Computed values

compound & space group & functional & computed band gap [eV] \\
\hline
In2YAlN4 & Cm & GW (G0W0@PBE) & 1.30 \\